1. Ir3Si4 in Pnma, (011) surface: r²SCAN workfunction 4.81 eV